With r2SCAN meta-GGA, we obtain for the 193Ir Mössbauer spectrum of orthorhombic ZrRhIrPt (Pmmm) a ΔEQ(Ir) of -1.16 mm/s, a main component Vzz of the EFG tensor at Ir of -7.52 ×10²¹ V/m² and an EFG asymmetry (Ir) of 0.03. With r2SCAN with HSE06 band edges, we obtain for Ta vacancy in BiTaO4 (Pnna) (in the growth that favours it most) a defect formation energy ΔHD,q (q = +3, EF = EV) of 3.02 eV.